Relaxed structures from a DFT study of these cases:
- the reaction Sn(OiPr)3* + iPrOH(g) → Sn(OiPr)4* + H* (on O) at a top Sn atom (originally bonded to 5 O) on bare rutile SnO2(110)
- the reaction Sn(OiPr)4* + 4 H* (on O) → Sn vacancy holding 4 H + Sn(OiPr)4(g) at a top Sn atom (originally bonded to 5 O) on bare rutile SnO2(110)
- the reaction Sn* + 4 iPrOH(g) → Sn vacancy holding 4 H + Sn(OiPr)4(g) at a top Sn atom (originally bonded to 5 O) on bare rutile SnO2(110)
- the etch reaction SnO2(s) + 4 iPrOH(g) → Sn(OiPr)4(g) + 2 H2O(g) of bulk SnO2 (P42/mnm)
- a top Sn atom (originally bonded to 5 O) carrying 3 OiPr (the surface has 3 H on its O atoms) on bare rutile SnO2(110)
- a top Sn atom (originally bonded to 5 O) carrying 4 OiPr (the surface has 4 H on its O atoms) on bare rutile SnO2(110)

They can include metastable forms and reference structures, such as a clean host or a free molecule. Learned potentials proposed many of the starting structures, and made any amorphous part.

A slab (C12H32O100Sn48), relaxed in r2SCAN+rVV10 with the first 72 atoms held:
192
Lattice="11.7086 0 0 4.0184 10.9974 0 0 0 32.5" pbc="T T F"
O 7.163 0.916 6
O 9.784 2.749 6
O 12.405 4.582 6
O 3.318 6.415 6
O 5.939 8.248 6
O 8.56 10.081 6
Sn 5.852 0 7.164
Sn 8.473 1.833 7.164
Sn 11.095 3.666 7.164
Sn 13.716 5.498 7.164
Sn 4.628 7.331 7.164
Sn 7.25 9.164 7.164
O 9.682 0.104 7.285
O 4.644 1.728 7.286
O 12.303 1.937 7.285
O 7.265 3.561 7.286
O 3.216 3.77 7.285
O 9.886 5.394 7.286
O 5.837 5.603 7.285
O 12.507 7.226 7.286
O 8.458 7.436 7.285
O 3.42 9.059 7.286
O 11.079 9.269 7.285
O 6.041 10.892 7.286
Sn 11.706 0 7.57
Sn 2.619 1.833 7.57
Sn 5.24 3.666 7.57
Sn 7.861 5.498 7.57
Sn 10.482 7.331 7.57
Sn 13.104 9.164 7.57
O 7.163 0.916 8.616
O 9.784 2.749 8.616
O 12.405 4.582 8.616
O 3.318 6.415 8.616
O 5.939 8.248 8.616
O 8.56 10.08 8.616
O 11.706 0 9.556
O 2.619 1.833 9.556
O 5.24 3.666 9.556
O 7.861 5.499 9.556
O 10.482 7.332 9.556
O 13.103 9.165 9.556
Sn 7.163 0.916 10.634
Sn 9.784 2.749 10.634
Sn 12.405 4.582 10.634
Sn 3.317 6.415 10.634
Sn 5.939 8.248 10.634
Sn 8.56 10.081 10.634
O 9.226 0.756 10.745
O 5.099 1.077 10.744
O 11.847 2.589 10.745
O 7.72 2.91 10.744
O 2.76 4.421 10.745
O 10.341 4.743 10.744
O 5.381 6.254 10.745
O 12.962 6.576 10.744
O 8.002 8.087 10.745
O 3.875 8.409 10.744
O 10.623 9.92 10.745
O 6.496 10.242 10.744
Sn 1.308 0.916 10.898
Sn 3.929 2.749 10.898
Sn 6.551 4.582 10.898
Sn 9.172 6.415 10.898
Sn 11.793 8.248 10.898
Sn 14.414 10.081 10.898
O 11.706 0 12.166
O 2.619 1.833 12.166
O 5.24 3.666 12.166
O 7.861 5.498 12.166
O 10.482 7.331 12.166
O 13.104 9.164 12.166
O 9.781 2.78 12.75
O 12.398 4.595 12.699
O 3.283 6.388 12.728
O 5.961 8.257 12.724
O 7.141 0.923 12.768
O 8.58 10.096 12.764
Sn 4.614 7.328 13.948
Sn 8.47 1.836 14.038
Sn 11.126 3.702 14.05
Sn 7.268 9.18 14.04
Sn 5.859 0.007 14.116
O 9.65 0.168 14.125
O 12.261 1.976 14.127
Sn 13.67 5.467 14.068
O 5.796 5.654 14.113
O 3.462 9.011 14.125
Sn 11.702 0.002 14.24
O 4.665 1.677 14.203
Sn 2.596 1.831 14.213
O 7.298 3.521 14.169
Sn 5.24 3.664 14.19
O 3.187 3.805 14.16
O 9.888 5.365 14.204
Sn 7.842 5.509 14.226
O 12.54 7.201 14.171
Sn 10.489 7.335 14.228
O 8.424 7.491 14.184
Sn 13.11 9.182 14.216
O 11.043 9.321 14.18
O 6.077 10.835 14.157
O 9.798 2.761 15.346
O 3.343 6.427 15.315
O 5.94 8.184 15.317
O 7.186 0.927 15.447
O 12.381 4.602 15.366
O 8.562 10.056 15.434
O 2.531 1.822 16.244
O 5.231 3.722 16.202
O 13.142 9.251 16.226
O 7.771 5.517 16.293
O 10.487 7.357 16.284
O 4.013 10.981 16.266
H 12.586 5.857 16.955
H 12.274 3.345 17.165
Sn 9.806 2.815 17.32
Sn 3.319 6.357 17.295
Sn 5.951 8.179 17.296
Sn 3.832 2.849 17.43
O 6.479 10.125 17.406
Sn 7.157 0.953 17.536
O 5.085 1.075 17.522
O 7.755 2.931 17.501
Sn 9.186 6.352 17.523
O 12.977 6.609 17.46
Sn 8.534 10.085 17.502
O 9.233 0.865 17.641
O 11.842 2.575 17.594
O 2.8 4.525 17.626
Sn 6.487 4.499 17.634
O 7.999 8.053 17.616
O 3.923 8.296 17.606
Sn 11.841 8.348 17.553
O 10.586 9.953 17.599
Sn 1.345 0.849 17.678
O 5.381 6.241 17.659
Sn 14.45 10.102 17.689
O 10.156 4.658 17.892
O 2.842 1.735 18.848
O 5.235 3.412 18.831
O 13.148 9.111 18.83
O 10.534 7.277 18.879
O 4.07 10.984 18.901
O 7.718 5.595 18.958
H 11.036 6.583 19.329
O 6.781 1.197 19.61
H 8.156 5.059 19.631
H 6.574 8.024 19.618
O 8.296 10.439 19.555
H 5.632 9.596 19.758
H 9.666 1.758 19.856
H 8.555 3.17 19.914
H 2.686 3.957 19.858
Sn 4.672 1.559 20.092
C 6.368 8.93 20.213
C 8.887 2.269 20.431
H 4.682 5.353 20.358
H 12.718 10.45 20.438
H 8.911 7.879 20.454
C 7.666 9.63 20.599
C 7.712 1.349 20.732
H 3.166 6.219 20.714
C 3.038 4.061 20.885
C 3.801 5.373 21.002
H 5.91 8.543 21.128
C 8.174 -0.001 21.223
O 3.87 2.971 21.248
C 8.665 8.655 21.178
H 9.345 2.573 21.374
H 7.403 10.354 21.37
H 7.115 1.828 21.511
H 9.574 9.178 21.464
H 12.865 4.874 21.588
H 11.336 10.412 21.551
H 1.267 3.104 21.662
O 5.151 0.681 21.82
C 1.823 4.033 21.801
H 4.13 5.54 22.031
H 8.854 0.128 22.07
H 8.24 8.179 22.067
H 2.134 4.096 22.847
H 2.776 1.312 22.902
C 4.914 1.17 23.139
H 5.06 2.255 23.169
C 3.494 0.863 23.589
H 7.351 10.779 23.628
H 6.952 0.753 23.748
C 5.935 0.498 24.046
H 9.845 10.409 23.994
H 3.309 1.267 24.588
H 5.79 0.811 25.082

A slab (C12H32O100Sn48), relaxed in r2SCAN+rVV10 with the first 72 atoms held:
192
Lattice="11.7086 0 0 4.0184 10.9974 0 0 0 32.5" pbc="T T F"
O 7.163 0.916 6
O 9.784 2.749 6
O 12.405 4.582 6
O 3.318 6.415 6
O 5.939 8.248 6
O 8.56 10.081 6
Sn 5.852 0 7.164
Sn 8.473 1.833 7.164
Sn 11.095 3.666 7.164
Sn 13.716 5.498 7.164
Sn 4.628 7.331 7.164
Sn 7.25 9.164 7.164
O 9.682 0.104 7.285
O 4.644 1.728 7.286
O 12.303 1.937 7.285
O 7.265 3.561 7.286
O 3.216 3.77 7.285
O 9.886 5.394 7.286
O 5.837 5.603 7.285
O 12.507 7.226 7.286
O 8.458 7.436 7.285
O 3.42 9.059 7.286
O 11.079 9.269 7.285
O 6.041 10.892 7.286
Sn 11.706 0 7.57
Sn 2.619 1.833 7.57
Sn 5.24 3.666 7.57
Sn 7.861 5.498 7.57
Sn 10.482 7.331 7.57
Sn 13.104 9.164 7.57
O 7.163 0.916 8.616
O 9.784 2.749 8.616
O 12.405 4.582 8.616
O 3.318 6.415 8.616
O 5.939 8.248 8.616
O 8.56 10.08 8.616
O 11.706 0 9.556
O 2.619 1.833 9.556
O 5.24 3.666 9.556
O 7.861 5.499 9.556
O 10.482 7.332 9.556
O 13.103 9.165 9.556
Sn 7.163 0.916 10.634
Sn 9.784 2.749 10.634
Sn 12.405 4.582 10.634
Sn 3.317 6.415 10.634
Sn 5.939 8.248 10.634
Sn 8.56 10.081 10.634
O 9.226 0.756 10.745
O 5.099 1.077 10.744
O 11.847 2.589 10.745
O 7.72 2.91 10.744
O 2.76 4.421 10.745
O 10.341 4.743 10.744
O 5.381 6.254 10.745
O 12.962 6.576 10.744
O 8.002 8.087 10.745
O 3.875 8.409 10.744
O 10.623 9.92 10.745
O 6.496 10.242 10.744
Sn 1.308 0.916 10.898
Sn 3.929 2.749 10.898
Sn 6.551 4.582 10.898
Sn 9.172 6.415 10.898
Sn 11.793 8.248 10.898
Sn 14.414 10.081 10.898
O 11.706 0 12.166
O 2.619 1.833 12.166
O 5.24 3.666 12.166
O 7.861 5.498 12.166
O 10.482 7.331 12.166
O 13.104 9.164 12.166
O 9.756 2.731 12.723
O 12.422 4.557 12.728
O 3.313 6.391 12.713
O 5.955 8.263 12.707
O 8.577 10.116 12.746
O 7.138 0.922 12.758
Sn 4.628 7.335 13.95
Sn 11.072 3.651 13.971
Sn 13.706 5.498 14.011
Sn 7.272 9.18 14.004
Sn 5.864 0.011 14.096
O 9.642 0.148 14.146
Sn 8.45 1.814 14.053
O 12.266 1.992 14.139
O 7.304 3.514 14.139
O 9.935 5.344 14.119
O 5.8 5.66 14.12
O 12.549 7.166 14.129
O 8.428 7.497 14.119
O 3.461 9.004 14.118
O 4.66 1.692 14.211
Sn 2.603 1.826 14.237
Sn 5.249 3.674 14.216
O 3.162 3.818 14.202
Sn 7.872 5.506 14.212
Sn 10.482 7.346 14.24
O 11.054 9.327 14.156
O 6.073 10.844 14.161
Sn 15.715 10.996 14.247
Sn 13.109 9.16 14.251
O 9.821 2.712 15.321
O 3.323 6.418 15.309
O 5.925 8.232 15.277
O 7.162 0.943 15.442
O 12.375 4.556 15.366
O 8.552 10.082 15.381
H 11.874 5.072 16.028
O 5.282 3.727 16.237
O 7.915 5.516 16.205
O 10.566 7.304 16.247
O 2.533 1.834 16.301
O 13.155 9.14 16.269
O 15.717 10.992 16.272
Sn 5.955 8.198 17.249
Sn 9.812 2.812 17.31
Sn 3.364 6.32 17.29
O 7.982 8.049 17.406
Sn 8.585 10.01 17.423
Sn 7.15 0.968 17.548
Sn 3.9 2.824 17.471
O 7.767 2.911 17.501
O 10.42 4.655 17.518
O 10.615 10.006 17.493
O 6.517 10.132 17.457
O 9.235 0.868 17.647
O 5.062 1.068 17.551
Sn 6.675 4.639 17.587
O 5.404 6.27 17.575
O 3.93 8.292 17.585
Sn 1.348 0.8 17.701
H 12.266 3.333 17.659
O 2.817 4.479 17.7
Sn 9.291 6.341 17.673
O 13.099 6.646 17.686
Sn 11.799 8.323 17.691
Sn 14.435 10.078 17.71
O 11.826 2.479 17.806
H 12.709 5.857 18.091
O 5.325 3.659 18.751
O 2.901 1.659 18.942
O 7.893 5.53 18.864
O 10.504 7.379 18.857
O 13.082 9.259 18.892
O 4.115 10.878 18.915
H 7.9 8.144 19.549
O 8.439 10.108 19.533
O 6.543 1.177 19.679
H 5.206 3.547 19.756
H 9.298 1.825 19.935
H 3.022 4.049 20.005
H 5.844 9.534 20.034
H 8.215 3.254 20.132
Sn 4.485 1.072 20.197
C 7.931 8.931 20.3
C 8.552 2.314 20.572
H 12.467 10.493 20.59
C 6.529 9.183 20.812
C 7.406 1.362 20.858
H 9.906 8.38 20.916
O 4.526 2.98 20.952
C 3.378 3.863 21.023
H 4.71 5.565 21.017
H 6.133 8.246 21.215
C 7.871 0.015 21.359
H 1.921 2.31 21.414
C 8.914 8.477 21.353
H 9.053 2.546 21.514
H 6.76 1.845 21.602
C 3.883 5.168 21.611
H 3.082 5.911 21.629
H 6.531 9.918 21.617
H 11.038 10.39 21.635
H 8.607 7.478 21.675
C 2.232 3.275 21.82
H 13.08 3.945 21.759
O 4.422 0.321 22.009
H 8.503 0.144 22.242
H 8.927 9.145 22.21
H 4.237 5.012 22.633
H 2.494 3.155 22.872
H 4.345 2.064 23.13
H 2.185 0.793 23.349
C 4.343 0.979 23.274
H 6.482 0.924 23.63
C 3.055 0.552 23.959
C 5.558 0.596 24.104
H 7.084 10.47 24.13
H 9.623 10.509 24.229
H 2.947 1.051 24.925
H 5.499 1.055 25.094
